Computed values

DFT-PBEsol gives GaAl4AsSb4 [R3m] a lowest Γ-point phonon frequency excluding acoustic modes (imaginary reported as negative) of 36.06 cm⁻¹.